Computed values

NbNi₂Si₂ (I4/mmm) was studied in r2SCAN meta-GGA, where its a-axis lattice constant equals 3.587 Å and its c equals 9.921 Å.